When Ta₂OsIr₂NiZn₂ in C222 (under 15 GPa) is calculated with MVS, the density of states within about 0.4 eV of the Fermi level is 0.380 states/eV per atom. When Cu₈Ag₃ in C2/m is calculated with DFT (LDA), the density of states within about 0.4 eV of the Fermi level is 0.284 states/eV per atom. When TaNbRu₄ in P-3m1 (same cell size and shape as TaNbCo₄) is calculated with HISS, the density of states within about 0.4 eV of the Fermi level is 0.627 states/eV per atom. When Ti4GeN2 in Cmcm (+3% uniaxial strain along [100], other dimensions held) is calculated with DFT (r2SCAN), the density of states within about 0.4 eV of the Fermi level is 0.472 states/eV per atom, the energy relative to the unstrained cell is 10.32 meV/atom and the uniaxial stress, positive in tension is 8.859 GPa. We ran revTPSS on W₂Co₃NiSi₆ in R3m and found that its density of states within about 0.4 eV of the Fermi level is 0.468 states/eV per atom. When RuAuNi₄Si₆ in Pmm2 is calculated with OFR2, the density of states within about 0.4 eV of the Fermi level is 0.303 states/eV per atom. We ran DFT (LDA) on Ta₂WMoSe₈ in P-6m2 and found that its density of states within about 0.4 eV of the Fermi level is 0.358 states/eV per atom. As measured, MnPd (CuAuI type, P4/mmm) has an ordered moment of 4.4 μB (for Mn, 298 K, neutron diffraction). We ran AM05 on L10 MnPd and found that its density of states within about 0.4 eV of the Fermi level is 0.459 states/eV per atom and its largest spin moment on one atom is 3.731 μB. When Hf5Ti3Mo6 in Pm is calculated with DFT (r2SCAN), the density of states within about 0.4 eV of the Fermi level is 1.194 states/eV per atom. We ran r²SCAN+D3(BJ) on C3H6N10Te3 in P1 (at 2 GPa) and found that its density of states within about 0.4 eV of the Fermi level is 0.130 states/eV per atom. We ran N12 on Y₂FeCoGe₄ in P1 and found that its density of states within about 0.4 eV of the Fermi level is 0.582 states/eV per atom. When TaRuAl in Amm2 is calculated with DFT (r2SCAN), the density of states within about 0.4 eV of the Fermi level is 0.778 states/eV per atom. We ran HSE06+D3(BJ) on AsS in Cmc2₁ and found that its density of states within about 0.4 eV of the Fermi level is 0.308 states/eV per atom. We ran WC on CuPdAu7 in P-31m and found that its density of states within about 0.4 eV of the Fermi level is 0.359 states/eV per atom. We ran DFT (PBEsol) on NbMn₈Fe₃ in P3m1 (same cell size and shape as NbMn₈Ru₃) (remark: doubtful) and found that its density of states within about 0.4 eV of the Fermi level is 1.341 states/eV per atom, its spin polarisation near the Fermi level is -8.67 % and its largest spin moment on one atom is 2.210 μB. When TaNbN₂ in P-3m1 is calculated with DFT (r2SCAN), the density of states within about 0.4 eV of the Fermi level is 0.260 states/eV per atom.